Simulation summary

Formula; Symmetry; Theory; Remark; Conduction-band effective mass [m_0]
Cd3BeSeTe3; R3m; DFT-r2SCAN; -; 0.12
Cs2SeI4; I4/mmm; optB88-vdW; -; 0.53
MgCdGe2P4; I-4; DFT (LDA); doubtful; 0.23
Sb2InGaS6; R3; DFT-PBEsol; -; 1.77